According to PET-OMat-S (machine-learned potential), V7Fe6 (10-11) [R-3m] (11.9 Å film) has a surface energy σ of 2.68 J/m². According to DFT-PBEsol, MgZrIrAl (110) [F-43m] (11.3 Å film) has a surface energy σ of 1.76 J/m². According to HSE12s, Na2Li2SrP2 (11-20) [R-3m] (4.4 Å film) (remark: doubtful: it includes the strain energy of another functional's geometry) has a surface energy σ of 0.57 J/m². According to hybrid DFT (HSE06), Zr2NiS4 (010) [Cm] (7.3 Å film) has a surface energy σ of 0.83 J/m². At the PET-OMat-S (machine-learned potential) level, the (10-10) surface of Mg2Rh [P-62m] (12.9 Å film) shows a surface energy σ of 1.05 J/m². According to MACE-MPA-0 (machine-learned potential), FeNi2 (101) [I41/amd] (10.3 Å film) has a surface energy σ of 2.81 J/m². At the EAM (force field) level, Ag4Cu (0001) [R-3m] (11.4 Å film) shows a surface energy σ of 0.91 J/m². According to r2SCAN+SOC, RhPt (110) [I41/amd] (6.8 Å film) has a surface energy σ of 2.30 J/m².